DFT results

Calculations on TbBiSe3 in R3m with a thermal average over PBEsol's bands (fitted to HSE06's) yield an n-type conductivity effective mass from HSE06 bands of 0.345 m₀.
With a thermal average over PBEsol's bands (fitted to HSE06's), we obtain for calcite-type indium(III) borate an n-type conductivity effective mass from HSE06 bands of 0.458 m₀ and a hole conductivity effective mass (HSE06 bands) of 1.654 m₀.
With a thermal average over PBEsol's bands (fitted to HSE06's), we obtain for Hg2ZnS3 in Cmc2_1 an n-type conductivity effective mass from HSE06 bands of 0.128 m₀.
With a thermal average over PBEsol's bands (fitted to HSE06's), we obtain for BeSiP2 in I-42d an n-type conductivity effective mass from HSE06 bands of 0.353 m₀.
Calculations on cadmium thiogallate (CdGa2S4) with a thermal average over PBEsol's bands (fitted to HSE06's) yield an n-type conductivity effective mass from HSE06 bands of 0.247 m₀.
With a thermal average over PBEsol's bands (fitted to HSE06's), we obtain for CuMg2AlSe4 in I-42m an n-type conductivity effective mass from HSE06 bands of 0.195 m₀.
Calculations on GaAlN2 in P3m1 with a thermal average over PBEsol's bands (fitted to HSE06's) yield an n-type conductivity effective mass from HSE06 bands of 0.261 m₀.
Calculations on holmium orthoaluminate perovskite with a thermal average over PBEsol's bands (fitted to HSE06's) yield an n-type conductivity effective mass from HSE06 bands of 1.737 m₀.
With a thermal average over PBEsol's bands (fitted to HSE06's, with spin-orbit coupling), we obtain for ZnBeTe2 in I-42d (carriers: electrons) an n-type conductivity effective mass from HSE06 bands of 0.390 m₀.
With a thermal average over PBEsol's bands (fitted to HSE06's), we obtain for Na3LaO3 in Pm-3m an n-type conductivity effective mass from HSE06 bands of 0.462 m₀.
With a thermal average over PBEsol's bands (fitted to HSE06's, with spin-orbit coupling), we obtain for Cs2HgGeTe4 in I-42m an n-type conductivity effective mass from HSE06 bands of 0.385 m₀.
With a thermal average over PBEsol's bands (fitted to HSE06's), we obtain for Ba3AlAs3 in Cmce an n-type conductivity effective mass from HSE06 bands of 0.687 m₀.
With a thermal average over PBEsol's bands (fitted to HSE06's), we obtain for CdGaAsS in R3m an n-type conductivity effective mass from HSE06 bands of 0.093 m₀.
Calculations on Ag2CdSiSeS3 in Cm with a thermal average over PBEsol's bands (fitted to HSE06's, with spin-orbit coupling) yield an n-type conductivity effective mass from HSE06 bands of 0.219 m₀.
With a thermal average over PBEsol's bands (fitted to HSE06's, with spin-orbit coupling), we obtain for CdZnTe2 in I-42d (carriers: electrons) an n-type conductivity effective mass from HSE06 bands of 0.113 m₀.
With a thermal average over PBEsol's bands (fitted to HSE06's), we obtain for BaSn3O4 in P-62c an n-type conductivity effective mass from HSE06 bands of 0.631 m₀.